Simulation summary

Be4Te3Se (space group Amm2)
functional: r2SCAN+D3(BJ)
mean clamped-ion dielectric constant: 6.337
isotropically averaged refractive index n(λ → ∞): 2.517

BaGaAlSe4 (space group P4/nbm, tetragonal)
functional: DFT (PBEsol)
mean clamped-ion dielectric constant: 5.997
isotropically averaged refractive index n(λ → ∞): 2.449
extraordinary minus ordinary refractive index: 0.234